{"compound": "Ru(0001)-(2×2)-O surface (0.25 ML, hcp sites)", "system": "reaction Ru(dmbd)(CO)3 → C9H9O3Ru* + H* (dissociative adsorption; dmbd = 2,3-dimethylbutadiene), 1.01 nm² surface cell", "method": "transition-state theory on rev-vdW-DF2//r2SCAN+rVV10", "remark": "r2SCAN+rVV10 missed its lab check on barriers; a higher saddle may lie on the way", "lg(k/s⁻¹), adsorbed state → TS, at 100 °C": -8.8, "lg(k/s⁻¹), adsorbed state → TS, at 200 °C": -4.2, "lg(k/s⁻¹), adsorbed state → TS, at 300 °C": -1.1, "lg(k/s⁻¹), adsorbed state → TS, at 400 °C": 1.0}
{"compound": "clean W(110)", "system": "(cyclopentadienyl)tris(dimethylamido)hafnium adsorbed on a full inhibitor layer of ethanethiol (bound by EtSH → C2H5S* + ½ H2; 6.1 per nm²), 1.48 nm² supercell", "method": "r2SCAN+rVV10", "minimum interatomic distance between N of the adsorbed molecule and H of the inhibitor layer [Å]": 2.64, "h(Hf) of the precursor above the uppermost heavy atom of the unperturbed layer [Å]": 3.6, "adsorbate net charge from Bader analysis [e]": 0.01}
{"compound": "zinc oxide (ZnO)", "system": "V_O-H_i complex, net magnetization 1 μB (q = +2), 0 μB (q = +1), metastable geometry for q = +1", "method": "DD-r2SCAN", "remark": "one charge is never the lowest (negative U); the pair isn't bound at some charges; such values missed their lab check", "Franck–Condon relaxation energy in charge state +2 after a vertical transition from charge state +1 [eV]": 1.17, "S (q = +2, from the q = +1 geometry)": 72, "ħω_eff, charge state q = +2, along the +2/+1 configuration coordinate [meV]": 14, "Franck–Condon relaxation energy in charge state +1 after a vertical transition from charge state +2 [eV]": 1.17, "S (q = +1, from the q = +2 geometry)": 56, "ħω_eff, charge state q = +1, along the +2/+1 configuration coordinate [meV]": 18}
{"compound": "a-SiO2 with 4.1 OH/nm²", "system": "etch step (*O)SiF3 + HF(g) → *OH + SiF4(g) (HF breaking the last Si-O back bond, with a neighbouring group of the surface as the proton's relay; once the site has reacted with 1 HF), Si site with initial d(Si–F) = 1.56, 1.57, 1.57 Å and d(Si–O) = 1.59 Å, 1.45 nm² supercell", "method": "RPBE//r2SCAN+rVV10", "remark": "not checked against measurements; one patch of a glass that a learned potential made; one site of one small amorphous model; the surface is metastable, as it has a lower form", "initial-state adsorption energy E_ads (negative values indicate binding) [eV]": -0.39, "energy change of reaction, separated reactants to products after desorption [eV]": -0.26, "best-site net reaction energy including product desorption, relative to the separated reactants [eV]": -0.54, "ΔE_rxn (separated reactants → adsorbed products, before desorption) [eV]": -0.17}
{"compound": "a-TiO2 (4.1 OH/nm²)", "system": "reaction O-H* + Ru(tmm)(CO)3 → O-Ru(CO)3(tmm·H)* (Ru(tmm)(CO)3 = tricarbonyl(trimethylenemethane)ruthenium) at a full inhibitor layer of pyridine (bound by pyridine + H* → C5H6N*; 1.4 per nm²), less one molecule per cell,, 1.46 nm² slab cell, gas phase at 10 Pa", "method": "transition-state theory on rev-vdW-DF2//r2SCAN+rVV10", "remark": "not checked against measurements; one patch of a glass that a learned potential made; with estimated vibrations", "Arrhenius parameter E_a for the rate constant from the adsorbed state at 250 °C [eV]": 0.85, "log10 of the first-order rate constant for reaction of the adsorbed species, in s⁻¹, at 250 °C": 4.5, "log10 of the rate constant of the reverse reaction in s⁻¹ at 250 °C": 2.9, "log₁₀ of the forward reaction rate per surface site (s⁻¹) at 250 °C, back reaction ignored": -4.6}
{"compound": "loss of one Cl atom from adsorbed Al(C2H5)2Cl to the Al/Ir-terminated IrAl(110) surface, leaving Al(C2H5)2* and Cl*", "method": "RPBE//rev-vdW-DF2", "remark": "this method puts whole depositions too far uphill", "reaction energy relative to isolated adsorbed species, without coadsorbate interactions [eV]": 0.23}
{"compound": "the reaction MoBr4* + H* → MoBr3* + HBr* on Si-terminated tetragonal MoSi2(112)", "method": "harmonic transition-state theory on r2SCAN+rVV10//rev-vdW-DF2", "remark": "the same calculation in rev-vdW-DF2 missed its lab check on barriers; only an estimate, as no saddle converged; further bonds break past the saddle", "log₁₀(k_1/s⁻¹), forward step, per site with θ = 1 for each adsorbed reactant, T = 200 °C": -5.2, "log₁₀(k_1/s⁻¹), forward step, per site with θ = 1 for each adsorbed reactant, T = 300 °C": -2.0, "log₁₀(k_1/s⁻¹), forward step, per site with θ = 1 for each adsorbed reactant, T = 400 °C": 0.2, "log10 k_b (s⁻¹ per site, unit coverages) at 300 °C": -3.8}
{"compound": "pair of neutral Ca and Co atoms in vacuum", "system": "state: lowest found, energy reference: free atoms", "method": "scalar-relativistic PBE0", "remark": "not checked against measurements", "E_int at R = 0.2 Å [eV]": 10126.0, "E_int at R = 0.25 Å [eV]": 6265.1, "E_int at R = 0.3 Å [eV]": 4021.1, "E_int at R = 0.35 Å [eV]": 2693.2, "E_int at R = 0.4 Å [eV]": 1884.9, "E_int at R = 0.45 Å [eV]": 1372.4}
{"compound": "monolayer MoS2 with an adsorbed Pd_5 cluster", "system": "no chemical reaction with the support", "method": "r2SCAN+rVV10", "remark": "this method missed its lab check", "energy of the heaped or upright form less the flat-lying form [eV]": -0.05}
{"compound": "tetragonal Hf0.75Zr0.25O2 (P42/nmc)", "system": "zero stress, one Hf24Zr8O64 special quasirandom structure (SQS)", "method": "r2SCAN", "shortest axis of the pseudocubic unit cell [Å]": 5.066, "intermediate pseudocubic lattice parameter [Å]": 5.067, "largest of the three pseudocubic cell lengths [Å]": 5.207}
{"compound": "gaseous SiH2(OMe)", "system": "name: dihydrido(methoxo)silicon", "method": "PBE0-D3(BJ)//ωB97X-D3(BJ)", "remark": "not checked against measurements", "IP_vert [eV]": 8.14, "adiabatic IP [eV]": 7.12, "EA (vertical) [eV]": 0.49, "adiabatic electron affinity E_ea [eV]": 1.21, "vertical detachment energy (VDE) of the anion [eV]": 1.88}
{"compound": "HfO2 on In-terminated InP(001)", "system": "O atom (bonded to 4 Hf at 2.08 to 2.24 Å; 4.0 Å into the amorphous HfO2 from the interface) in a stack", "method": "HSE06 ΔSCF", "remark": "atoms' shifts narrowly missed their lab check; one small model of the interface", "O 1s binding energy shift relative to the average inside the amorphous HfO2 [eV]": 0.40}